We ran GGA-PBEsol on a neutral Cs-site vacancy in IrKCs₂H₆ [Fm3̄m] (relative to the pure elements, supercell of 40 atoms) and found that its E_form is 2.93 eV.
We ran GGA-PBEsol on a vanadium-on-Au substitution in A15 AuTa₃ (1/8 substitution) and found that its ΔE_sub is -0.55 eV.
We ran BEEF-vdW on the (0 1 0) surface plane of NiPt₅GeSi₂ [Amm2] (17.3 Å thick film) (remark: doubtful: it includes the strain energy of another functional's geometry) and found that its surface formation energy is 1.45 J m-2.
When the (11-20) surface of KVSe2 [P63/mmc] (3.5 Å film) is calculated with GGA-PBEsol (remark: doubtful: the cells may differ in a second way, such as a distortion that only some of them made, so their differences needn't come from the stated change), the workfunction is 3.40 eV.